DFT results

crystal, method, remark, result
decomposition of surface-bound SiBrCH₃ to surface-bound CH₃ and SiBr on silicon-terminated tetragonal MoSi₂(112), harmonic transition-state theory on optB88-vdW//rev-vdW-DF2, the same calculation in rev-vdW-DF2 missed its lab check on barriers; the surface itself rearranges, "lg(k_fwd/s⁻¹) at 200 °C -1.0; lg(k_fwd/s⁻¹) at 300 °C 1.4; lg(k_fwd/s⁻¹) at 400 °C 3.1; log10 of the reverse rate constant in s⁻¹ at 300 °C, per site at unit coverages 0.7"
reaction MoO(EtCp)* → Mo(EtCp)* + O* on Mo(110), harmonic transition-state theory on r2SCAN+rVV10//rev-vdW-DF2, the same calculation in rev-vdW-DF2 missed its lab check on barriers, "lg(k_fwd/s⁻¹) at 200 °C 3.6; lg(k_fwd/s⁻¹) at 300 °C 5.3; lg(k_fwd/s⁻¹) at 400 °C 6.5; log10 of the reverse rate constant in s⁻¹ at 300 °C, per site at unit coverages 5.1"
elementary step SiHOH* + * → OH* + SiH* on Ru(101̄5), harmonic transition-state theory on rev-vdW-DF2, "this method missed its lab check on barriers; the barrier may be far too high, as the path may not begin at the reactant's lowest pose", "lg(k_fwd/s⁻¹) at 200 °C 4.4; lg(k_fwd/s⁻¹) at 300 °C 5.8; lg(k_fwd/s⁻¹) at 400 °C 6.7; log10 of the reverse rate constant in s⁻¹ at 300 °C, per site at unit coverages -0.3"
reaction AlH(N(CH3)2)2* → AlH(N(CH3)2)* + N(CH3)2* on Al-terminated θ-CuAl2(001), harmonic transition-state theory on r2SCAN+rVV10//rev-vdW-DF2, the same calculation in rev-vdW-DF2 missed its lab check on barriers, "lg(k_fwd/s⁻¹) at 200 °C 7.0; lg(k_fwd/s⁻¹) at 300 °C 8.2; lg(k_fwd/s⁻¹) at 400 °C 9.0; log10 of the reverse rate constant in s⁻¹ at 300 °C, per site at unit coverages 8.9; log10 of the probability of reaction per surface impingement from the gas at 300 °C 0.0"